Computed values

| compound | case | method | remark | stable charge across the gap of In0.5Ga0.5As [e] |
|---|---|---|---|---|
| Ga dangling bond (backed by two As and one O) with Mg in place of the Ga near the interface of Al2O3 on cation-terminated In0.5Ga0.5As(001) | within In₀.₅Ga₀.₅As at 0.3 Å from interface 2, formed by Al₂O₃ and the lower In₀.₅Ga₀.₅As(001) surface ending in a cation plane | HISS | one site in one model; shallow levels aren't counted; the defect moves or rebonds away from this site | 0.00 |